First-principles data

the aqueous cleavage of the Si-O bond of Si(OH)2F-OSiH3 (a cluster model of SiO2) by water (helped by HF), 3 further explicit waters, etchant at 1 mol/L, associative path by LC-ωPBE-D3(BJ)/SMD//B3LYP-D4 (remark: this method missed its lab check) => largest free energy barrier at 25 °C measured from the reactants or any preceding minimum 66.1 kJ mol⁻¹, log₁₀(k_TST/s⁻¹) per bond (25 °C, [etchant] = 1 M) 1.2
hydrogenated amorphous silicon carbide (SiC:H) with 42% H (modelled as Si40C44H60), reaction Si-CH3 + HCl → Si-Cl + CH4 of one molecule with one Si-CH3 bond, at one 1.88 Å bond picked for a low transition state and as typical, with the attacked Si bonded to 4 C, and the leaving C to 3 H and 1 Si at angles of 106°, 108° and 120° to the bond by transition-state theory on r2SCAN+rVV10 (remark: not checked against measurements; the glass is a bond-switching model; may be several orders of magnitude too high; a higher saddle may lie on the way; no tunnelling or back reaction) => decadic logarithm of the rate coefficient in s⁻¹ for a molecule in the site neighbouring the bond at 25 °C -1.5, log10 of the number of reactions per bond per second at 25 °C when equilibrated with the gas at 1 bar -14.7
monoclinic ZrO2 in P21/c, Hf-H pair (Hf_Zr–H_i), defect charge +1, C1 point symmetry by PBEsol at r2SCAN's lattice => hydrogen–oxygen bond distance in the defect center 0.997 angstrom, H···A distance (A = nearest acceptor faced by the defect H, here O) 1.889 angstrom
L21 Cu2TiAl by RPBE + Boltzmann transport with electron-phonon scattering (remark: the same calculation in r2SCAN missed its lab check on Hall coefficients for a constant mean free path) => ordinary RH at 295 K (low-field limit, negative if electron-like) -2.23 ×10⁻¹⁰ m³/C, Hall mobility limited by electron-phonon scattering at T = 295 K 13 cm² V⁻¹ s⁻¹
Ni, vacancy-mediated Pt diffusion on the Ni sublattice, path: the lowest for long-range travel by RPBE (remark: a rival form or path lies close; this method missed its lab check) => volume of migration, defined as +∂Em/∂p 1.4 Å³, dE_m/dε for in-plane biaxial strain, (111) plane (ε > 0 in tension, min. over orientations) -38 meV/%, highest slope of migration energy vs. tensile biaxial strain in the (111) plane among hop orientations -5 meV/%, lower limit over orientations of the slope of hopping barrier versus tensile strain, uniaxial loading along [100] -88 meV/%, highest change in migration barrier per unit tensile strain over all orientations, uniaxial stress along [100] 38 meV/%
gaseous HfCl3(OMe), name: trichloro(methoxo)hafnium by binary-encounter-Bethe (BEB) theory on Hartree-Fock orbitals with an ωB97M-V threshold (remark: not checked against measurements; Hartree-Fock's electronic state may differ from DFT's) => electron collisional ionisation rate coefficient in a Maxwellian plasma with kT_e = 2 eV 1.9e-16 m³/s, electron collisional ionisation rate coefficient in a Maxwellian plasma with kT_e = 3 eV 2.2e-15 m³/s, electron collisional ionisation rate coefficient in a Maxwellian plasma with kT_e = 5 eV 1.8e-14 m³/s, electron collisional ionisation rate coefficient in a Maxwellian plasma with kT_e = 10 eV 1e-13 m³/s
bare α-Al2O3(0001), C atom (bonded to 3 H and N; one of 4 alike) of intact adsorbed W(NtBu)2(NMe2)2, coverage 0.73 per nm² by PBEsol ΔSCF on r2SCAN+rVV10 geometries (remark: not checked against measurements) => core-level C 1s binding-energy shift (relative to C bonded to 3 H and N in gaseous W(NtBu)2(NMe2)2) -0.05 eV
gallium nitride (GaN), Li dopant on a Ga site, charge state -2 by r2SCAN => N Bader charge averaged over 4 atoms located 2.0 Å from the center of the defect -1.65 e, Ga Bader charge averaged over 9 atoms located 3.1 Å from the center of the defect 1.61 e, Ga Bader charge averaged over 3 atoms located 3.2 Å from the center of the defect 1.61 e
dissociation step *Co(CO)2(NO) → *Co(CO)2 + *NO on the (110) facet of CoSi2 terminated by both Co and Si by optB88-vdW//rev-vdW-DF2 (remark: the same calculation in rev-vdW-DF2 missed its lab check) => ETS − EIS, with the adsorbed reactant as initial state 0.41 eV
the gas-phase dissociation LaI2 → LaI + I by CCSD(T)//ωB97X-D3(BJ) (remark: not checked against measurements; includes a large, rough spin-orbit shift; a ground state's spin is unsure) => energy required to break the bond at T = 0 K 3.68 eV
dissociation of SiHN(C(CH3)(NCH3))(CH3)* into Me-amd* and SiH* on Ru/Si-terminated RuSi(110) (CsCl structure), Me-amd: N,N'-dimethylacetamidinate by rev-vdW-DF2 (remark: this method missed its lab check) => ETS − EIS, with the adsorbed reactant as initial state 0.48 eV
gaseous OsOCl, name: chlorooxoosmium by r2SCAN-D4//ωB97X-D3(BJ) (remark: not checked against measurements) => vertical IP 9.18 eV, electron affinity (vertical) 1.86 eV, adiabatic EA 2.23 eV, VDE of the anion 2.81 eV
gaseous GeClI3, name: chlorotriiodogermane by PBE0-D3(BJ)//ωB97X-D3(BJ) (remark: not checked against measurements; probably a little low, as the bonds to iodine come out too short) => electron affinity (vertical) 1.70 eV, VDE of the anion 3.11 eV
otherwise H-covered Ge/Si(001)-(2×1) with 1 ML Ge, reaction C(CH3)3* → H* + CH2C(CH3)2(g) (β-hydride elimination; the group's β H atom goes to the Ge atom that bore the alkyl) at the two atoms of one dimer (Ge-C(CH3)3 and Ge-H), 2.36 nm² surface cell by RPBE//r2SCAN+rVV10 (remark: not checked against measurements) => reaction energy to the separated products 0.31 eV
OH-terminated α-cristobalite SiO2(101) bearing 4.9 single Si–OH groups per square nanometer, Zr atom (bonded to 4 Br, and to 2 O of the surface) of intact adsorbed ZrBr4, 0.61 nm⁻² coverage by r2SCAN ΔSCF on r2SCAN+rVV10 geometries (remark: not checked against measurements; less sure for a transition metal in a compound) => Zr 3d5/2 binding energy shift relative to Zr bonded to 4 Br in gas-phase ZrBr4 -0.51 eV, initial-state component of the Zr 3d5/2 binding energy shift with respect to Zr coordinated by 4 Br atoms in gaseous ZrBr4 0.18 eV, core-hole screening part of the Zr 3d5/2 CLS relative to Zr coordinated to 4 Br in an isolated ZrBr4 molecule -0.69 eV
AlCl2 adsorbed on the Al/Ni-terminated NiAl(110) surface by r2SCAN+rVV10//rev-vdW-DF2 (remark: the same calculation in rev-vdW-DF2 missed its lab check) => formation energy w.r.t. Al(s) + HCl(g) + H2(g) -3.62 eV
dissociation step Mo(C6H6)2(ad) → Mo(C6H6)(ad) + C6H6(ad) on Mo(110) precovered with 1.1 × 10¹⁴ C6H6/cm², surface cell area 1.75 nm² by harmonic transition-state theory on r2SCAN+rVV10//rev-vdW-DF2 (remark: the same calculation in rev-vdW-DF2 missed its lab check on clean surfaces' barriers; the barrier may be too high, as the path starts above the reactants' lowest state; a lower path, on which other bonds change too, may exist; the path may rise further; any barrier to entering the layer is left out; only an estimate, as no saddle converged; may be too fast, as any rise to the separated fragments isn't counted) => decadic logarithm of the reactive sticking coefficient at 300 °C in the absence of blocking by the layer -0.1
Ru(10-10) surface carrying 17.4 adsorbed oxygen atoms per nm², with no termination before adsorption, 0.92 nm² surface cell by r2SCAN+rVV10 (remark: a rebuilt layer, which a real surface needn't reach; r2SCAN+rVV10's magnetism here may be an artefact) => mean Bader charge before modification of surface Ru bonded to 1 O of the added atoms 0.01 e, avg. Bader partial charge, surface Ru carrying 1 added O, after modification 0.25 e, average initial length of the Ru–Ru back bonds left unbroken by the modification, for surface Ru atoms that bond to 1 added O 2.653 angstrom, mean interatomic distance along intact Ru–Ru back bonds in the modified surface, for surface Ru binding 1 added O 2.669 angstrom
FeOF2⁺ → FeF2⁺ + O (gas phase) by ωB97M-V//ωB97X-D3(BJ) (remark: not checked against measurements; the double hybrid and the other functionals disagree; a ground state's spin is unsure; spin-contaminated) => E_diss at 0 K 1.10 eV
adsorbed NO on Ir(111) by RPBE//rev-vdW-DF2 (remark: the same calculation in rev-vdW-DF2 missed its lab check) => adsorbate binding energy (negative = attractive) -1.55 eV, E_form (ref. NH3(g), H2O(g), H2(g)) 2.55 eV
pair of neutral H and Ge atoms in vacuum, lowest potential curve found, separated-atom asymptote set to zero by scalar-relativistic MP2 (remark: not checked against measurements) => V(r = 0.6 Å) 43.07 eV, V(r = 0.7 Å) 25.82 eV, V(r = 0.8 Å) 14.89 eV, V(r = 0.9 Å) 7.958 eV, V(r = 1 Å) 3.560 eV, V(r = 1.1 Å) 0.802 eV
a single Ru adatom on Co(0001) with Mg in a quarter of its top layer by r2SCAN+rVV10 (remark: this method missed its lab check on metal adatoms; the added element's arrangement is assumed) => energy change on adsorbing an isolated atom on the surface (negative if bound) -5.494 eV
Si2N2O in Cmc21, F-H pair (F_O–H_i), net charge -1, electron spin 1/2, roughly Cs local symmetry by PBEsol on HSE06 geometries (remark: this charge is never the stable one) => total spin population on the F atoms 0.07 electrons, total spin population on the H atoms 0.19 electrons, total spin population on the N atoms 0.18 electrons, total spin population on the O atoms 0.05 electrons, total spin population on the Si atoms 0.51 electrons
a-InGaZnO (In:Ga:Zn = 2:3:1), Ga atom (bonded to 4 O; to 5 O without the defect; 1.90 Å from the defect) at an O vacancy (charge +2; the missing O was bonded to 1 In, 2 Ga and 1 Zn; nearest metals Ga at 1.9 Å, Ga at 2.2 Å, Zn at 2.3 Å, In at 2.7 Å and Ga at 3.0 Å) by LAK on r2SCAN geometries (remark: such values missed their lab check; a learned potential made the glass) => ⁷¹Ga quadrupole coupling constant (C_Q) -21.3 MHz
gas-phase dissociative ionization e⁻ + SbEtCl2 → SbCl2 + C2H5⁺ + 2 e⁻ by CCSD(T)//ωB97X-D3(BJ) (remark: not checked against measurements) => thermodynamic threshold energy at 0 K 10.51 eV
amorphous In-Ga-Zn oxide (In:Ga:Zn = 1:4:1), O atom (bonded to 3 Ga at 1.88 to 1.96 Å), defect-free, quenched sample 2 by HSE06 on r2SCAN geometries (remark: such values missed their lab check; a learned potential made the glass) => ¹⁷O C_Q 6.30 MHz
Rh in Fm-3m by r2SCAN => clamped-ion B under isotropic strain 282 GPa
Cu on V(100) in pseudomorphic registry, 1 ML coverage by r2SCAN+rVV10 (remark: the slab's magnetism may be an artefact) => work function, φ 4.63 eV, closest film–substrate contact to V, first film layer 2.57 angstrom, net atomic charge from Bader analysis, per first-layer atom -0.48 e, abs(μ_spin) per atom (Hirshfeld, top layer) 0.00 μB, εd − EF (top layer) -2.82 eV
gas-phase reaction SiF3(NHEt) → SiHF3 + HN=CHMe by ωB97M(2)//PBE0-D3(BJ) (remark: not checked against measurements) => reaction enthalpy change, ΔH_rxn (298 K) 163.2 kJ mol⁻¹
hydroxylated β-Ga2O3(010) (initially 5.8 terminal and 5.8 bridging OH/nm²) with 8.7 OH/nm² replaced by F, 1.37 nm² surface cell by rev-vdW-DF2//r2SCAN+rVV10 (remark: a rebuilt layer, which a real surface needn't reach) => shift of the vacuum level from the unmodified surface, relative to the potential deep in the slab 1.66 eV
the gas-phase reaction Ir(iPr-amd)(CO)2 → Ir(CO)2 + iPr-amd, iPr-amd: N,N'-diisopropylacetamidinato by a collision-limit estimate on ωB97M(2)//PBE0-D3(BJ) (remark: not checked against measurements; spin-orbit coupling is treated only roughly) => log10 of an upper bound on the high-pressure rate constant in s⁻¹ at 200 °C -31.0, log10 of an upper bound on the high-pressure rate constant in s⁻¹ at 300 °C -22.2, log10 of an upper bound on the high-pressure rate constant in s⁻¹ at 400 °C -15.9
aqueous cleavage of the Hf-O bond of Hf(OH)3-OY(OH)2(H2O) (a cluster model of doped or mixed HfO2) by acid hydrolysis with H3O⁺, hydrolytic pathway, 1 M etchant, 3 added explicit waters by r2SCAN-D4/SMD//B3LYP-D4 (remark: this method missed its lab check; a structure keeps a stray imaginary mode; includes the metal's uptake of water; the metal may hold too few waters; forms with a further bridge, which can be much lower, were left out) => ΔGPC relative to isolated reactants (T = 25 °C) -119.2 kJ mol⁻¹